First-principles data

With DFT (PBEsol), we obtain for Ag4Cd2GeS4Se4Si [Amm2] a volume of 23.6 A^3/atom.
Calculations on InGa3Al8As12 [Cm] with r2SCAN meta-GGA yield a volume of 23.3 A^3/atom.
Calculations on CoIn [P6/mmm] with r2SCAN meta-GGA yield a volume of 17.7 A^3/atom.
With r2SCAN meta-GGA, we obtain for Ga8AsP3Sb4 [C2/m] a volume of 20.4 A^3/atom.